At the r2SCAN level, ErAuO3 [P21/m] shows a hole mass (along b) of 1.1 m_e, a hole mass (at 3° from [101]) of 1.2 m_e and a hole mass (at 28° from a) of 7.0 m_e.

According to r2SCAN, SrIrPtGe2 [P4/nmm] has a permittivity at 633 nm (ε1) of -5.1 and a permittivity at 633 nm (ε2) of 17.

According to r2SCAN, Ag3Zn8 intermetallic [C2/m] has an electrons per atom (filled shells, Ag 4d) of 9.8, a band centre from the Fermi level (filled shells, Ag 4d) of -5.82 eV, an electrons per atom (filled shells, Zn 3d) of 10 and a band centre from the Fermi level (filled shells, Zn 3d) of -8.06 eV.

According to r2SCAN+U, cubic perovskite LaMnO3 has a wavelength (dip in reflectance) of 500 nm and a reflectance (dip in reflectance) of 3 %.

At the r2SCAN+U level, the rubidium aluminum plutonium oxide Rb2AlPu3O12 [C2/m] shows an electrons per atom (filled shells, Pu 5f) of 4.7, a band centre from the valence band top (filled shells, Pu 5f) of -2.00 eV, an electrons per atom (filled shells, O 2p) of 4.5 and a band centre from the valence band top (filled shells, O 2p) of -2.52 eV.

According to r2SCAN+U, the lead copper fluoride PbCuF4 [I4/mcm] has a sizes of spin moments (with spin-orbit coupling, Cu) of 0.78 μB.

At the r2SCAN level, Sr3Cu4Ga2 [C2/m] shows a volume of 22.1 Å³/atom.

At the r2SCAN level, LaMg5 intermetallic [P6/mmm] shows an interband ε2 (0.5 eV) of 76, an interband ε2 (0.75 eV) of 54, an interband ε2 (1 eV) of 39, an interband ε2 (1.25 eV) of 37, an interband ε2 (1.5 eV) of 34 and an interband ε2 (2 eV) of 17.

At the r2SCAN level, Y3AuAl3 intermetallic [C2/m] shows a bulk modulus of 77 GPa.

According to r2SCAN, ScHf3Ir4 intermetallic [Pmmm] has an electrons per atom (filled shells, Sc 3d) of 1.8, a band centre from the Fermi level (filled shells, Sc 3d) of -3.19 eV, an electrons per atom (filled shells, Hf 5d) of 2.9, a band centre from the Fermi level (filled shells, Hf 5d) of -3.76 eV, an electrons per atom (filled shells, Ir 5d) of 8.0 and a band centre from the Fermi level (filled shells, Ir 5d) of -3.66 eV.

At the r2SCAN+rVV10 level, the rubidium thallium copper chloride RbTlCu2Cl4 [I222] shows an energy above hull of 39 meV/atom, a cohesive energy of 3.26 eV/atom, a density of 4.38 g/cm³ and a formation energy with spin-orbit coupling of -1.148 eV/atom.

At the r2SCAN+rVV10 level, HgSbP [P3m1] shows a field gradient Vzz (Sb) of -5.37 ×10²¹ V/m², a field gradient's asymmetry (Sb) of 0.00, a quadrupole coupling size (Sb) of 70.5 MHz, a highest NQR line (Sb) of 21.2 MHz, a field gradient Vzz (P) of -0.38 ×10²¹ V/m² and a field gradient's asymmetry (P) of 0.00.

According to r2SCAN+rVV10, BaSr3Pd intermetallic [P-1] has a mean Bader basin volume (Ba) of 49.0 Å³, a mean Bader basin volume (Sr) of 43.5 Å³ and a mean Bader basin volume (Pd) of 58.4 Å³.

According to r2SCAN, the zirconium oxide Zr6O [P-31m] has a nearest neighbours (Zr–O) of 2.28 Å.

According to r2SCAN+U, Sr2Pb2SmCu3O8 [P4/mmm] has a field gradient Vzz (Sr) of -1.68 ×10²¹ V/m², a field gradient's asymmetry (Sr) of 0.00, a quadrupole coupling size (Sr) of 12.4 MHz, a highest NQR line (Sr) of 2.06 MHz, a field gradient Vzz (Pb) of -63.6 ×10²¹ V/m² and a field gradient's asymmetry (Pb) of 0.00.

At the HSE06 level, PbOs2O2Cl6 [Immm] shows a calculated least direct gap of 1.96 eV.